Computed values

gas-phase dissociative ionization e⁻ + RhCp(C2H4) → RhCp + C2H4⁺ + 2 e⁻ / B2GP-PLYP-D3(BJ)//ωB97X-D3(BJ) (remark: not checked against measurements) / reaction threshold energy from thermochemistry at 0 K: 12.41 eV